Simulation summary

niobium tetrachloride in C2/m, monoclinic, (11$\bar{1}$)-oriented surface | r2SCAN+rVV10 | surface energy: 0.3 J m⁻²